Computed values

* Ba2InO7H7 (C2/c): r2SCAN shifted to the HSE06 gap zero-frequency electronic refractive index 1.66, electronic dielectric constant 2.76, n(589 nm) 1.68, optical birefringence (λ → ∞) 0.007, optical anisotropy Δn (589 nm) 0.008, V-number 53